DFT-PBEsol run on Bi2 Mg1 in I4122 finished: B0 = 30 GPa
DFT-HSE06 run on Ba1 O6 Sb2 in P4/mmm, +2% biaxial strain in the (001) plane, other dimensions held finished: total energy per atom referenced to zero strain = 13.93 meV atom⁻¹, average in-plane stress (tensile positive) = 7.553 GPa
PBEsol on HSE06 bands + spin-orbit coupling run on ordered ZnS0.5Se0.5 in R3m, +1% biaxial strain in the (0001) plane finished: isotropically averaged electron mobility μe at 300 K = 489.3 cm2/V·s, average electron mobility in the strained plane at 300 K = 493.6 cm2/V·s, μe at 300 K (⊥ strained plane) = 480.5 cm2/V·s, one-third of the trace of the hole mobility tensor at 300 K = 69.32 cm2/V·s, mean μp within the strained plane at T = 300 K = 91.19 cm2/V·s, hole drift mobility perpendicular to the plane of strain (T = 300 K) = 25.58 cm2/V·s
DFT-PBEsol run on Bi1 La1 O2 Se1 in P21/m (remark: doubtful) finished: hole effective mass mh* harmonically averaged over directions = 0.811 m₀
MS1 run on ordered Mg0.5Zn0.5Se in Pmn21 (remark: doubtful: it relaxed to a cell whose proportions differ from the given one's by over 8%) finished: hole effective mass mh* harmonically averaged over directions = 0.436 m₀
PET-OMat-S (machine-learned potential) run on Mn1 O3 Zr1 in R-3 finished: softest optical mode frequency at q = 0 (negative if unstable) = 136.9 cm-1
DFT-r2SCAN run on B2 Ba1 Hf1 O6 in R-3, +1% uniaxial strain along [11-20] (remark: without LO-TO splitting) finished: highest phonon wavenumber at q = 0 (without LO–TO splitting) = 1261 cm-1
PET-OMat-S (machine-learned potential) run on Pt3Ni2In in P4/mmm finished: volume = 15 Å³/atom